Computed values

## a-Ga-Zn-O (cation ratio Ga:Zn = 1:2), Ga atom (neighbours O at 1.81, 1.83, 1.86 and 1.91 Å; nearest metal Zn at 2.91 Å; 3.21 Å from the defect) at interstitial H (charge 0; as H on metal; nearest metals Zn at 1.7 Å, Zn at 1.9 Å, Zn at 2.9 Å, Zn at 3.0 Å and Ga at 3.1 Å)
DFT-r2SCAN results
remark: a learned potential made the glass; this method's Ga and In couplings were 30 to 70% too small in two measured radicals; the isotropic part lacks core polarization; this form is never the stable one in HSE06
A_iso(⁶⁹Ga): -33.8 MHz
⁶⁹Ga principal hyperfine coupling (smallest in magnitude): -31.9 MHz
intermediate-magnitude principal component of the gallium-69 hyperfine interaction: -34.2 MHz
principal ⁶⁹Ga hyperfine coupling constant of largest magnitude: -35.3 MHz

## Ga2O3 (amorphous), Ga atom (neighbours O at 1.85, 1.89 and 1.98 Å; nearest metal Ga at 3.14 Å; 2.42 Å from the defect) with the most spin in its sphere at an O vacancy holding one H (charge 0; as H on metal; the missing O was bonded to 3 Ga; nearest metals Ga at 2.2 Å, Ga at 2.4 Å, Ga at 2.6 Å, Ga at 3.1 Å and Ga at 3.3 Å)
HSE06 on r2SCAN geometries results
remark: not checked against measurements; a learned potential made the glass; this method's Ga and In couplings were 30 to 70% too small in two measured radicals; the isotropic part lacks core polarization; this form is never the stable one in HSE06
A_iso(⁶⁹Ga): 4618 MHz
⁶⁹Ga principal hyperfine coupling (smallest in magnitude): 4531 MHz
intermediate-magnitude principal component of the gallium-69 hyperfine interaction: 4532 MHz
principal ⁶⁹Ga hyperfine coupling constant of largest magnitude: 4790 MHz

## amorphous Ga-Zn oxide (Ga:Zn = 2:1), Ga atom (neighbours O at 1.82, 1.83, 1.84 and 1.90 Å; nearest metal Ga at 3.05 Å; 4.78 Å from the defect) at an O vacancy holding one H (charge 0; as H on metal; the missing O was bonded to 3 Ga; nearest metals Ga at 1.6 Å, Ga at 1.9 Å, Ga at 2.1 Å, Ga at 3.6 Å and Ga at 3.6 Å)
LAK on r2SCAN geometries results
remark: not checked against measurements; a learned potential made the glass; the isotropic part lacks core polarization; this form is never the stable one in HSE06
A_iso(⁶⁹Ga): 64.5 MHz
⁶⁹Ga principal hyperfine coupling (smallest in magnitude): 62.3 MHz
intermediate-magnitude principal component of the gallium-69 hyperfine interaction: 62.5 MHz
principal ⁶⁹Ga hyperfine coupling constant of largest magnitude: 68.8 MHz

## a-In-Ga-O (cation ratio In:Ga = 1:5), Ga atom (neighbours O at 1.84, 1.85, 1.86 and 1.87 Å; nearest metal Ga at 3.07 Å; 4.65 Å from the defect) at an O vacancy (charge +1; the missing O was bonded to 1 In and 2 Ga; nearest metals Ga at 1.5 Å, Ga at 2.0 Å, In at 2.5 Å, Ga at 3.3 Å and Ga at 3.6 Å)
HSE06 on r2SCAN geometries results
remark: not checked against measurements; a learned potential made the glass; this method's Ga and In couplings were 30 to 70% too small in two measured radicals; the isotropic part lacks core polarization; this form is never the stable one in HSE06
A_iso(⁶⁹Ga): 33.7 MHz
⁶⁹Ga principal hyperfine coupling (smallest in magnitude): 32.3 MHz
intermediate-magnitude principal component of the gallium-69 hyperfine interaction: 32.7 MHz
principal ⁶⁹Ga hyperfine coupling constant of largest magnitude: 36.1 MHz

## a-In–Ga–Zn–O with cation ratio In:Ga:Zn = 1:3:6, Ga atom (neighbours O at 1.79, 1.82, 1.86 and 1.89 Å; nearest metal Zn at 2.78 Å; 2.76 Å from the defect) at interstitial H (charge 0; as H on metal; nearest metals Zn at 1.8 Å, Ga at 2.8 Å, Zn at 2.9 Å, Zn at 3.0 Å and Zn at 3.2 Å)
LAK on r2SCAN geometries results
remark: a learned potential made the glass; the structure isn't a minimum in HSE06; the isotropic part lacks core polarization; this form is never the stable one in HSE06
A_iso(⁶⁹Ga): -23.2 MHz
⁶⁹Ga principal hyperfine coupling (smallest in magnitude): -22.4 MHz
intermediate-magnitude principal component of the gallium-69 hyperfine interaction: -23.2 MHz
principal ⁶⁹Ga hyperfine coupling constant of largest magnitude: -23.9 MHz

## a-In–Ga–Zn–O with cation ratio In:Ga:Zn = 3:2:1, Ga atom (neighbours O at 1.82, 1.85 and 1.87 Å; nearest metal In at 3.01 Å; 1.54 Å from the defect) with the most spin in its sphere at an O vacancy (charge +1; the missing O was bonded to 3 In and 1 Ga; nearest metals Ga at 1.5 Å, In at 1.9 Å, In at 2.3 Å, In at 2.9 Å and Ga at 3.7 Å)
LAK on r2SCAN geometries results
remark: not checked against measurements; a learned potential made the glass; the isotropic part lacks core polarization; this form is never the stable one in HSE06
A_iso(⁶⁹Ga): 917 MHz
⁶⁹Ga principal hyperfine coupling (smallest in magnitude): 857 MHz
intermediate-magnitude principal component of the gallium-69 hyperfine interaction: 861 MHz
principal ⁶⁹Ga hyperfine coupling constant of largest magnitude: 1034 MHz

## a-In–Ga–Zn–O with cation ratio In:Ga:Zn = 2:3:1, Ga atom (neighbours O at 1.82, 1.84 and 1.87 Å; nearest metal Zn at 3.10 Å; 1.91 Å from the defect) with the most spin in its sphere at an O vacancy (charge +1; the missing O was bonded to 2 In and 2 Ga; nearest metals Ga at 1.9 Å, In at 2.3 Å, Ga at 2.5 Å, In at 2.8 Å and In at 3.6 Å)
HSE06 on r2SCAN geometries results
remark: not checked against measurements; a learned potential made the glass; it may ionize in a larger cell; this method's Ga and In couplings were 30 to 70% too small in two measured radicals; the isotropic part lacks core polarization; this form is never the stable one in HSE06
A_iso(⁶⁹Ga): 1762 MHz
⁶⁹Ga principal hyperfine coupling (smallest in magnitude): 1696 MHz
intermediate-magnitude principal component of the gallium-69 hyperfine interaction: 1697 MHz
principal ⁶⁹Ga hyperfine coupling constant of largest magnitude: 1894 MHz

## a-In–Ga–Zn–O with cation ratio In:Ga:Zn = 1:1:2, Ga atom (neighbours O at 1.80, 1.81, 1.84 and 1.93 Å; nearest metal Zn at 3.07 Å; 4.36 Å from the defect) at an O vacancy (charge +1; the missing O was bonded to 2 Ga and 1 Zn; nearest metals Ga at 1.7 Å, Ga at 2.2 Å, Ga at 3.1 Å, Zn at 3.3 Å and Zn at 3.4 Å)
DFT-r2SCAN results
remark: not checked against measurements; a learned potential made the glass; this method's Ga and In couplings were 30 to 70% too small in two measured radicals; the isotropic part lacks core polarization; this form is never the stable one in HSE06
A_iso(⁶⁹Ga): 93.0 MHz
⁶⁹Ga principal hyperfine coupling (smallest in magnitude): 89.0 MHz
intermediate-magnitude principal component of the gallium-69 hyperfine interaction: 90.0 MHz
principal ⁶⁹Ga hyperfine coupling constant of largest magnitude: 101 MHz

## a-Ga-Zn-O (cation ratio Ga:Zn = 1:1), Ga atom (neighbours O at 1.87, 1.91, 1.93, 2.06 and 2.11 Å; nearest metal Zn at 2.91 Å; 2.4 Å from the defect) at an O vacancy holding one H (charge 0; as H on metal; the missing O was bonded to 2 Ga and 2 Zn; nearest metals Zn at 1.9 Å, Zn at 2.0 Å, Ga at 2.4 Å, Ga at 2.4 Å and Zn at 3.1 Å)
DFT-r2SCAN results
remark: not checked against measurements; a learned potential made the glass; this method's Ga and In couplings were 30 to 70% too small in two measured radicals; the isotropic part lacks core polarization; this form is never the stable one in HSE06
A_iso(⁶⁹Ga): 63.9 MHz
⁶⁹Ga principal hyperfine coupling (smallest in magnitude): 58.9 MHz
intermediate-magnitude principal component of the gallium-69 hyperfine interaction: 60.2 MHz
principal ⁶⁹Ga hyperfine coupling constant of largest magnitude: 72.5 MHz

## amorphous InGaZnO4 quenched at 3 K/ps, Ga atom (neighbours O at 1.83, 1.91, 1.91, 1.99 and 2.13 Å; H at 2.13 Å; nearest metal Ga at 2.89 Å; 2.13 Å from the defect) at interstitial H (charge 0; as H on metal; nearest metals In at 2.0 Å, Ga at 2.1 Å, Ga at 2.7 Å, Ga at 2.7 Å and In at 2.8 Å)
DFT-r2SCAN results
remark: a learned potential made the glass; the structure isn't a minimum in HSE06; this method's Ga and In couplings were 30 to 70% too small in two measured radicals; the isotropic part lacks core polarization; this form is never the stable one in HSE06
A_iso(⁶⁹Ga): -79.1 MHz
⁶⁹Ga principal hyperfine coupling (smallest in magnitude): -74.4 MHz
intermediate-magnitude principal component of the gallium-69 hyperfine interaction: -81.3 MHz
principal ⁶⁹Ga hyperfine coupling constant of largest magnitude: -81.6 MHz

## a-In–Ga–Zn–O with cation ratio In:Ga:Zn = 1:3:2, metal with the most spin at an O vacancy holding one H (charge 0; with one electron trapped on metals)
HSE06 on r2SCAN geometries results
remark: not checked against measurements; a learned potential made the glass; this method's Ga and In couplings were 30 to 70% too small in two measured radicals; the isotropic part lacks core polarization; such forms are almost never the stable ones; some sites may ionize in a larger cell
isotropic ⁶⁹Ga hyperfine coupling (mean over 14 sites where that is Ga): 2094 MHz
isotropic ⁶⁹Ga hyperfine coupling (lowest of 14 sites where that is Ga): 1063 MHz
isotropic ⁶⁹Ga hyperfine coupling (highest of 14 sites where that is Ga): 3691 MHz
scatter (1σ) of the isotropic ⁶⁹Ga hyperfine coupling (over 14 sites where that is Ga): 716 MHz

## a-Ga-Zn-O (cation ratio Ga:Zn = 5:1), Ga atom (neighbours O at 1.82, 1.84, 1.85 and 1.88 Å; nearest metal Zn at 2.91 Å; 4.97 Å from the defect) at an O vacancy holding two H (charge +1; as one H on metal and a hydroxyl; the missing O was bonded to 3 Ga; nearest metals Ga at 1.8 Å, Ga at 1.9 Å, Ga at 2.3 Å, Zn at 2.8 Å and Ga at 3.0 Å)
HSE06 on r2SCAN geometries results
remark: not checked against measurements; a learned potential made the glass; this method's Ga and In couplings were 30 to 70% too small in two measured radicals; the isotropic part lacks core polarization; this form is never the stable one in HSE06
A_iso(⁶⁹Ga): 88.0 MHz
⁶⁹Ga principal hyperfine coupling (smallest in magnitude): 86.0 MHz
intermediate-magnitude principal component of the gallium-69 hyperfine interaction: 86.0 MHz
principal ⁶⁹Ga hyperfine coupling constant of largest magnitude: 94.0 MHz

## a-In–Ga–Zn–O with cation ratio In:Ga:Zn = 1:4:1, Ga atom (neighbours O at 1.83, 1.85, 1.88 and 1.89 Å; nearest metal Ga at 3.02 Å; 4.37 Å from the defect) at an O vacancy holding one H (charge 0; as H on metal; the missing O was bonded to 2 Ga and 1 Zn; nearest metals Ga at 1.8 Å, Ga at 2.0 Å, Zn at 2.1 Å, Ga at 2.9 Å and Ga at 3.6 Å)
HSE06 on r2SCAN geometries results
remark: not checked against measurements; a learned potential made the glass; it may ionize in a larger cell; this method's Ga and In couplings were 30 to 70% too small in two measured radicals; the isotropic part lacks core polarization; this form is never the stable one in HSE06
A_iso(⁶⁹Ga): 207 MHz
⁶⁹Ga principal hyperfine coupling (smallest in magnitude): 202 MHz
intermediate-magnitude principal component of the gallium-69 hyperfine interaction: 203 MHz
principal ⁶⁹Ga hyperfine coupling constant of largest magnitude: 216 MHz

## a-In-Ga-O (cation ratio In:Ga = 1:1), Ga atom (neighbours O at 1.78, 1.79 and 1.90 Å; nearest metal In at 2.93 Å; 1.79 Å from the defect) at an O vacancy (charge +1; the missing O was bonded to 1 In and 2 Ga; nearest metals In at 1.5 Å, Ga at 1.8 Å, Ga at 3.5 Å, Ga at 3.5 Å and In at 3.5 Å)
HSE06 on r2SCAN geometries results
remark: not checked against measurements; a learned potential made the glass; this method's Ga and In couplings were 30 to 70% too small in two measured radicals; the isotropic part lacks core polarization; this form is never the stable one in HSE06
A_iso(⁶⁹Ga): 523 MHz
⁶⁹Ga principal hyperfine coupling (smallest in magnitude): 474 MHz
intermediate-magnitude principal component of the gallium-69 hyperfine interaction: 475 MHz
principal ⁶⁹Ga hyperfine coupling constant of largest magnitude: 618 MHz

## a-In-Ga-O (cation ratio In:Ga = 1:2), Ga atom (neighbours O at 1.88, 1.90, 1.94 and 2.13 Å; nearest metal In at 3.00 Å; 1.93 Å from the defect) at an O vacancy (charge +1; the missing O was bonded to 1 In and 2 Ga; nearest metals Ga at 1.5 Å, Ga at 1.9 Å, In at 2.4 Å, Ga at 3.5 Å and Ga at 3.5 Å)
LAK on r2SCAN geometries results
remark: not checked against measurements; a learned potential made the glass; the isotropic part lacks core polarization; this form is never the stable one in HSE06
A_iso(⁶⁹Ga): 471 MHz
⁶⁹Ga principal hyperfine coupling (smallest in magnitude): 437 MHz
intermediate-magnitude principal component of the gallium-69 hyperfine interaction: 438 MHz
principal ⁶⁹Ga hyperfine coupling constant of largest magnitude: 538 MHz

## amorphous In-Ga-Zn oxide (In:Ga:Zn = 4:2:3), Ga atom (neighbours O at 1.82, 1.87 and 1.94 Å; nearest metal Zn at 2.88 Å; 1.89 Å from the defect) with the most spin in its sphere at an O vacancy (charge +1; the missing O was bonded to 1 In, 1 Ga and 1 Zn; nearest metals Ga at 1.9 Å, Zn at 2.3 Å, In at 2.6 Å, Zn at 3.0 Å and In at 3.5 Å)
DFT-r2SCAN results
remark: not checked against measurements; a learned potential made the glass; it may ionize in a larger cell; this method's Ga and In couplings were 30 to 70% too small in two measured radicals; the isotropic part lacks core polarization; this form is never the stable one in HSE06
A_iso(⁶⁹Ga): 2804 MHz
⁶⁹Ga principal hyperfine coupling (smallest in magnitude): 2726 MHz
intermediate-magnitude principal component of the gallium-69 hyperfine interaction: 2727 MHz
principal ⁶⁹Ga hyperfine coupling constant of largest magnitude: 2958 MHz